DFT results

- clean (110) surface of molybdenum, Mo(CO)6 adsorbed on a full inhibitor layer of butanoic acid (bound by nPrCOOH → C4H7O* + O* + ½ H2; 3.9 per nm²), 1.54 nm² periodic slab, gas held at 10 Pa: transition-state theory on rev-vdW-DF2//r2SCAN+rVV10 (remark: not checked against measurements; with estimated vibrations) log10 θ<sub>mol</sub>,eq (fractional, non-reactive) at 250 °C -9.7
- bare Cu(111), bis(ethylcyclopentadienyl)ruthenium adsorbed on a full inhibitor layer of ethanethiol (bound by EtSH → C2H5S* + ½ H2; 6.1 per nm²), 1.48 nm² cell, gas at 10 Pa: transition-state theory on optB88-vdW//r2SCAN+rVV10 (remark: not checked against measurements; with estimated vibrations) log10 θ<sub>mol</sub>,eq (fractional, non-reactive) at 250 °C -9.2
- bare Ru(0001), tricarbonyl(1,3-cyclohexadiene)ruthenium adsorbed on a full inhibitor layer of butylphosphonic acid (bound by BuPO3H2 → PC4H10O3* + ½ H2; 5.7 per nm²), 1.57 nm² cell, gas at 10 Pa: transition-state theory on rev-vdW-DF2//r2SCAN+rVV10 (remark: not checked against measurements; the reference layer relaxed to a lower form; with estimated vibrations) log10 θ<sub>mol</sub>,eq (fractional, non-reactive) at 250 °C -10.0
- amorphous SiO2 with 4.1 OH per nm², Mo(C6H6)2 adsorbed on a full inhibitor layer of acetic acid (bound by AcOH + OH* → C2H3O2* + H2O; 3.4 per nm²), 1.45 nm² cell, gas at 10 Pa: transition-state theory on optB88-vdW//r2SCAN+rVV10 (remark: not checked against measurements; a structure isn't fully relaxed; one patch of a glass that a learned potential made; the slab has a lower form; with estimated vibrations) log10 θ<sub>mol</sub>,eq (fractional, non-reactive) at 250 °C -4.7
- amorphous Si<sub>3</sub>N<sub>4</sub> with 4.3 NH<sub>2</sub> and 4.3 NH per 100 Å² of surface, tricarbonyl(trimethylenemethane)ruthenium adsorbed on a full inhibitor layer of butanal (bound by butanal → C4H8O*; 0.9 per nm²), 1.16 nm² periodic slab, gas held at 10 Pa: transition-state theory on r2SCAN+rVV10 (remark: not checked against measurements; one patch of a glass that a learned potential made; the slab has a lower form; with estimated vibrations) log10 θ<sub>mol</sub>,eq (fractional, non-reactive) at 250 °C -7.2
- amorphous Al2O3 with 7.2 OH per nm², bis(cyclopentadienyl)dihydridomolybdenum adsorbed on a full inhibitor layer of bis(dimethylamino)dimethylsilane (bound by SiMe2(NMe2)2 + H* → SiC4H12N* + C2H7N; 1.8 per nm²), less one molecule per cell,, 1.11 nm² cell, gas at 10 Pa: transition-state theory on rev-vdW-DF2//r2SCAN+rVV10 (remark: not checked against measurements; one patch of a glass that a learned potential made; the slab has a lower form; with estimated vibrations) log10 θ<sub>mol</sub>,eq (fractional, non-reactive) at 250 °C -4.1
- bare W(110), (1,3-cyclohexadiene)(p-cymene)ruthenium adsorbed, 1.13 nm² cell, gas at 10 Pa: transition-state theory on rev-vdW-DF2//r2SCAN+rVV10 (remark: this method missed its lab check on desorption; crowded by its periodic images; the adsorbed molecule has a nearly broken bond) log10 θ<sub>mol</sub>,eq (fractional, non-reactive) at 250 °C 0.0
- pristine (100) surface of TiN, MoO2Cl2 adsorbed on a full inhibitor layer of aniline (bound by aniline → C6H6N* + ½ H2; 4.5 per nm²), less one molecule per cell,, 1.78 nm² periodic slab, gas held at 10 Pa: transition-state theory on optB88-vdW//r2SCAN+rVV10 (remark: not checked against measurements; with estimated vibrations) log10 θ<sub>mol</sub>,eq (fractional, non-reactive) at 400 °C 0.0
- clean Si(100)-p(2×2) with buckled dimers, BCl3 adsorbed, 1.18 nm² periodic slab, gas held at 10 Pa: transition-state theory on rev-vdW-DF2//r2SCAN+rVV10 (remark: this method missed its lab check on desorption) log10 θ<sub>mol</sub>,eq (fractional, non-reactive) at 250 °C -3.4
- chlorinated monoclinic HfO<sub>2</sub>(-111) surface with 2.3 terminal and 6.9 bridging Cl atoms per nm², HfCl4 adsorbed, 1.31 nm² periodic slab, gas held at 10 Pa: transition-state theory on ωB97M-V//r2SCAN+rVV10 (remark: not checked against measurements; includes the strain of a crowded layer) log10 θ<sub>mol</sub>,eq (fractional, non-reactive) at 250 °C -7.2
- amorphous Si2N2O with 1.7 NH2, 3.4 OH and 3.4 NH per nm², HfCl4 adsorbed, 1.18 nm² cell, gas at 10 Pa: transition-state theory on r2SCAN+rVV10 (remark: not checked against measurements; includes a surface proton's move; one patch of a glass that a learned potential made; the slab has a lower form) log10 θ<sub>mol</sub>,eq (fractional, non-reactive) at 250 °C 0.0
- clean (111) surface of platinum, bis(cyclopentadienyl)dihydridomolybdenum adsorbed, 1.07 nm² periodic slab, gas held at 10 Pa: transition-state theory on rev-vdW-DF2//r2SCAN+rVV10 (remark: this method missed its lab check on desorption; its electronic state is in doubt; the adsorbed molecule has a nearly broken bond) log10 θ<sub>mol</sub>,eq (fractional, non-reactive) at 250 °C 0.0